* VAlCl4I2 (space group C2/m, No. 12): rVV10 average volume per atom 28.6 Å^3/atom